Computed values

r2SCAN run on NaInSb2 (space group P-42_1m, tetragonal) finished: volume = 31 Å³ per atom
r2SCAN+rVV10 run on Zn3Si4H4Br6 (space group P-3m1, trigonal) finished: computed Kane energy of the transition across the least direct gap = 0.02 eV
r2SCAN run on YAlC (space group Cmcm, orthorhombic) finished: phonon-limited resistivity at 300 K along the best direction = 14.18 μΩ cm
r2SCAN+rVV10 run on (NO2)B2F7 (space group C2/c, monoclinic) finished: density = 2.21 g/cm³, cohesive energy = 4.66 eV/atom